* Bi2 Mg1 O6 (space group P4₂/mnm), (110) surface plane, terminated by 3 O over Bi₄Mg₂O₆, from the bulk band edges: DFT (r2SCAN) E_vac − E_CBM 7.81 eV
* MgGa2V3O8 (space group C2/m), (100) surface, ending in Ga over MgVO4, from the bulk band edges: DFT (r2SCAN) E_vac − E_CBM 3.85 eV
* As4 Ca3 (space group Fdd2), (101) surface plane, terminated by As over As and Ca, from the bulk band edges: hybrid DFT (HSE06) E_vac − E_CBM 3.42 eV
* Ca2 I1 N1 (space group P6₃/mmc), (10-12) surface plane, terminated by half a layer of Ca over CaI, from the bulk band edges: hybrid DFT (HSE06) E_vac − E_CBM 0.72 eV
* Al3 La1 O6 (space group C2/c), (10-1) surface plane, terminated by Al over 2 O, from the bulk band edges: DFT (r2SCAN) E_vac − E_CBM 2.35 eV
* Fe1 H1 O7 P2 (space group P2₁/c), (001) surface plane, terminated by H over Fe, from the bulk band edges: r2SCAN+U E_vac − E_CBM 6.83 eV
* aeschynite-type YCrWO₆, (210) surface plane, terminated by O (out of 7 O) over 3 O, O, YW, Cr, CrW, 6 O (out of 7 O) and O, from the bulk band edges: r2SCAN+U E_vac − E_CBM 3.67 eV
* GeSe2 (space group Fdd2), (010) surface, ending in half a plane of Se over Se and Ge, from the bulk band edges: hybrid DFT (HSE06) E_vac − E_CBM 3.93 eV
* In2 O7 Ti2 (space group C2/m), (010) surface plane, terminated by In over 2 O, from the bulk band edges: hybrid DFT (HSE06) E_vac − E_CBM 3.16 eV
* Al2 As1 Sb1 (space group P-4m2), (100) surface plane, terminated by AlAs over AlSb, from the bulk band edges: hybrid DFT (HSE06) E_vac − E_CBM 3.91 eV
* BaGe(AsO4)2 (space group C2/m), (11-2) surface, ending in O over O, O, O and BaGeAs2, from the bulk band edges: DFT (r2SCAN) E_vac − E_CBM 4.28 eV
* HoWB4 (space group Pbam), (010) surface, ending in B over B and Ho, from the bulk band edges: hybrid DFT (HSE06) (remark: 4f levels left out) E_vac − E_CBM 4.27 eV
* B2 Cu1 F8 (space group C2/m), (100) surface plane, terminated by F over B, F and 2 F, from the bulk band edges: hybrid DFT (HSE06) E_vac − E_CBM 6.87 eV
* Bi1 Nb1 O4 (space group C2/c), (111) surface plane, terminated by O over O and BiO₂, from the bulk band edges: hybrid DFT (HSE06) E_vac − E_CBM 4.73 eV
* Ge5 Si11 (space group Cm), (112) surface plane, terminated by Ge₃Si₅ over Ge₂Si₆, from the bulk band edges: hybrid DFT (HSE06) E_vac − E_CBM 4.00 eV
* Ba1 O2 Zn1 (space group P3₁21), (10-10) surface plane, terminated by ZnO over ZnO, from the bulk band edges: hybrid DFT (HSE06) E_vac − E_CBM 2.12 eV
* orthorhombic SrPbO3 (space group Pnma), (010) surface, ending in O over Pb, from the bulk band edges: hybrid DFT (HSE06) E_vac − E_CBM 5.20 eV
* Ba1 Nd2 Ni1 O5 (space group Immm), (011) surface plane, terminated by half a layer of Ba over O, from the bulk band edges: hybrid DFT (HSE06) (remark: 4f levels left out) E_vac − E_CBM 0.14 eV
* Cd4 O1 S3 (space group Pmn2₁), (110) surface plane, terminated by S over Cd and S, from the bulk band edges: DFT (r2SCAN) E_vac − E_CBM 5.32 eV
* Hg1 Na1 O4 P1 (space group Cmcm), (100) surface plane, terminated by O over NaHgPO₂, from the bulk band edges: hybrid DFT (HSE06) E_vac − E_CBM 4.44 eV
* Ca11 In1 Sb9 (space group Iba2), (100) surface plane, terminated by 2 Ca over Sb, from the bulk band edges: r2SCAN+rVV10 E_vac − E_CBM 2.68 eV
* Li3 N4 Nb1 Sr2 (space group Pnnm), (001) surface plane, terminated by Li₂SrN₂ over Li₂Sr₂Nb₂N₄, from the bulk band edges: DFT (r2SCAN) E_vac − E_CBM 0.49 eV
* Ba1 Co2 O8 P2 (space group R-3), (01-12) surface plane, terminated by O over Co, from the bulk band edges: hybrid DFT (HSE06) E_vac − E_CBM 2.57 eV
* Al1 In1 Se1 Te3 Zn1 (space group P1), (001) surface plane, terminated by half a layer of In over Te, from the bulk band edges: r2SCAN+rVV10 E_vac − E_CBM 3.49 eV